* Hf6C3N2O [P-1], neutral N-on-C antisite (site 1 of 2), 36-atom cell, from the pure elements: DFT (PBEsol) formation energy E_f -1.4 eV
* TaFePt2 [P4/mmm], neutral Pt vacancy, 32-atom cell, from the pure elements: SevenNet-l3i5 (machine-learned potential) formation energy E_f 2.2 eV
* MgFeCo3O8 [R-3m], neutral O vacancy (3-fold site), 26-atom cell, from the pure elements: DFT (PBEsol) formation energy E_f 2.5 eV
* Pt3S8Ti [P-3m1], neutral V_{S} center (site 2 of 4), pure-element reservoirs, 48-atom supercell: r²SCAN+D3(BJ) formation energy E_f 2.2 eV
* As4Ga5InP2 [Cm], neutral In_{Ga} center (site 2 of 5), pure-element reservoirs, 36-atom supercell: OFR2 (remark: doubtful: it includes the strain energy of another functional's geometry) formation energy E_f 0.2 eV
* Ti2Ni2Ga [P4/mbm], neutral Ti-on-Ga antisite, 30-atom cell, from the pure elements: AM05 (remark: doubtful: it includes the strain energy of another functional's geometry) formation energy E_f 1.2 eV
* Au2PtZn [I-4m2], neutral Pt_{Au} center (site 2 of 2), pure-element reservoirs, 32-atom supercell: r²SCAN+SOC (remark: doubtful: it includes the strain energy of another functional's geometry) formation energy E_f 0.0 eV
* Ta5W [Cmmm], neutral Ta_{W} center, in the tantalum-rich limit, using a cell of 24 atoms: PET-MAD-S 1.6 (machine-learned potential) formation energy E_f 0.0 eV
* CrPtPd6 [P4/mmm], neutral Pd vacancy (site 2 of 2), 32-atom cell, from the pure elements: DFT (PBEsol) formation energy E_f 1.5 eV
* Fe15Si [Pm-3m], neutral Si_{Fe} center (site 1 of 4), in the iron-rich limit, using a cell of 32 atoms: DFT (r2SCAN) formation energy E_f 0.0 eV
* Ti2Ir2CoCuAl2 [P-4m2], neutral Ir vacancy (site 2 of 2), 32-atom cell, from the pure elements: DFT (r2SCAN) formation energy E_f 3.1 eV
* La3Ru2Sn7 [P2/m], neutral La_{i} center, pure-element reservoirs, 24-atom supercell: PET-OMat-S (machine-learned potential) formation energy E_f 2.2 eV
* CdHg2S2Se [C2], neutral V_{S} center, pure-element reservoirs, 24-atom supercell: HSE06+D3(BJ) (remark: doubtful: it includes the strain energy of another functional's geometry) formation energy E_f 1.9 eV
* HfRuNiSi2 [I-4m2], neutral Hf-on-Ru antisite, 25-atom cell, from the pure elements: BEEF-vdW (remark: doubtful: it includes the strain energy of another functional's geometry) formation energy E_f 2.2 eV
* InN7Sc6 [R-3], neutral V_{N} center (next to 1 In and 5 Sc), pure-element reservoirs, 28-atom supercell: PET-OMat-S (machine-learned potential) formation energy E_f 2.8 eV
* Mo5Nb4 [P-3m1], neutral V_{Mo} center (next to 1 Mo and 7 Nb), in the niobium-rich limit, using a cell of 36 atoms: SCAN+rVV10 (remark: doubtful: it includes the strain energy of another functional's geometry) formation energy E_f 3.1 eV
* Al3AsGaP3 [Cm], neutral Cu_{i} center, pure-element reservoirs, 32-atom supercell: PET-OMat-S (machine-learned potential) formation energy E_f 1.3 eV
* AsLa2O2PPd2 [P4mm], neutral V_{La} center (site 1 of 2), pure-element reservoirs, 32-atom supercell: r²SCAN+D3(BJ)+SOC formation energy E_f 7.8 eV
* TaWCr2 [P4/mmm], neutral Ta vacancy, 32-atom cell, from the pure elements: SevenNet-l3i5 (machine-learned potential) formation energy E_f 2.6 eV
* Co5Ga3Sn2 [P21/m], neutral Sn interstitial, 40-atom cell, from the pure elements: MACE-MPA-0 (machine-learned potential) (remark: doubtful: a label or description may not fit the structure that was computed) formation energy E_f 1.3 eV
* B6Rh8Sr3 [Fmmm], neutral V_{Rh} center (site 2 of 3), pure-element reservoirs, 34-atom supercell: PET-OMat-S (machine-learned potential) formation energy E_f 2.6 eV
* As3B5PSb [R3m], neutral Li_{i} center, pure-element reservoirs, 40-atom supercell: PET-OMat-S (machine-learned potential) formation energy E_f 0.6 eV
* Al2CuMo [P4/mmm], neutral V_{Mo} center, pure-element reservoirs, 32-atom supercell: DFT (PBEsol) formation energy E_f 0.2 eV
* nickel diselenide, neutral Se_{Ni} center in a sheet, in the selenium-rich limit, using a cell of 36 atoms: hybrid DFT (HSE06) formation energy E_f 1.1 eV